DFT results

When WTeO5 (P21) is calculated with r²SCAN+rVV10, the shear modulus is 27 GPa and the Young's modulus is 65 GPa. When Co3Cu6Ag2Au2Al6 (I4/mmm) is calculated with DFT-r2SCAN (remark: the magnetic order is undecided), the largest atomic moment is 0.82 μB, the magnetisation is 0.03 T, the size of the spin polarisation at Fermi level is 6 % and the lead of parallel spins over the best other order is -2 meV per magnetic atom. We ran DFT-r2SCAN on Ba$_{2}$Pd$_{3}$ (Cmce, No. 64) and found that its density is 7.75 g/cm³, its energy above competing phases is -2 meV/atom, its cohesive energy is 3.90 eV/atom and its states at Fermi level is 0.22 per eV per atom. When IrOs$_{4}$ (I4/m, No. 87) is calculated with DFT-r2SCAN, the shear modulus is 262 GPa and the Young's modulus is 648 GPa. We ran r²SCAN+rVV10 on H$_{6}$N$_{4}$O$_{12}$ (P$\bar{1}$, No. 2) and found that its shear modulus is 6 GPa and its Young's modulus is 16 GPa. We ran DFT-r2SCAN on As$_{2}$Co$_{2}$Tb (I4/mmm, No. 139) and found that its density is 9.03 g/cm³, its energy above competing phases is 87 meV/atom and its states at Fermi level is 0.33 per eV per atom. When GaO$_{2}$Tl (Ima2, No. 46) is calculated with DFT-HSE06, the calculated band gap is 3.26 eV. When CaTbFe2Si4 (Pm) is calculated with DFT-PBEsol, the density is 5.45 g/cm³ and the states at Fermi level is 0.48 per eV per atom. When the Ba$_{3}$CsF$_{3}$N$_{6}$O(001) surface (C2/m, No. 12) is calculated with r²SCAN+rVV10 (remark: from the mean of two faces 0.3 eV apart; about 1.0 eV less on a face of like energy), the semilocal ionisation energy is 5.14 eV and the semilocal electron affinity is 2.08 eV. When GaO$_{3}$Sc (P6$_{3}$cm, No. 185) is calculated with DFT-r2SCAN, the formation energy is -2.97 eV/atom. We ran HSEsol on Ag$_{20}$Bi$_{3}$F$_{32}$Ru (I$\bar{4}$, No. 82) (remark: the magnetic order is undecided) and found that its largest atomic moment is 3.45 μB and its magnetisation is 0.08 T. We ran DFT-r2SCAN on O$_{9}$Sc$_{4}$Sr$_{3}$ (R3, No. 146) and found that its bulk modulus is 136 GPa. When Mg3Ag5 (Cmmm) is calculated with DFT (LDA), the formation energy is -0.22 eV/atom. When InAlS2 (C2/c) (carriers: holes) is calculated with HSE06 with spin-orbit coupling where it matters, averaged at 300 K, over all directions, the mean hole mass in HSE06 is 0.92 mₑ. We ran DFT-r2SCAN on the Ni3Sn-type Al$_{3}$La(11$\bar{2}$0) surface (P6$_{3}$/mmc, No. 194) and found that its surface energy is 1.18 J/m2. When CF$_{6}$O$_{2}$Te (P2/m, No. 10) is calculated with r²SCAN+rVV10, the volume is 13.8 Å³/atom.